Crystal	Case	Functional	Result
CHCCHCCCH* + O* -> CHCCCHCC* + OH* on Ru (101̄1)	-	rev-vdW-DF2	r(C···H) of the scissile bond in the transition structure 1.38 Å; H-O bond length in the transition state (forming bond) 1.28 Å; transition-state imaginary-mode wavenumber with immobile slab atoms, sign dropped 1580 1/cm; net adsorbate charge at the transition state from Bader analysis -1.83 e; zero-point energy contribution to the forward activation barrier -0.13 eV
dissociation of adsorbed CH₂C(CH)N into adsorbed CHC(CH)N and H on Mo(111)	-	rev-vdW-DF2	r(C···H) of the scissile bond in the transition structure 1.62 Å; transition-state imaginary-mode wavenumber with immobile slab atoms, sign dropped 1005 1/cm; net adsorbate charge at the transition state from Bader analysis -2.25 e; zero-point energy contribution to the forward activation barrier -0.16 eV
reaction Ir(acac)(CO)2* → Ir(CH3C(O)CC(CH3)O)(CO)2* + H* on Ir(111) precovered with 1.2 acac per nm²	1.61 nm² cell, acac: acetylacetonate	rev-vdW-DF2	r(C···H) of the scissile bond in the transition structure 1.46 Å; transition-state imaginary-mode wavenumber with immobile slab atoms, sign dropped 687 1/cm; net adsorbate charge at the transition state from Bader analysis -0.34 e; zero-point energy contribution to the forward activation barrier -0.18 eV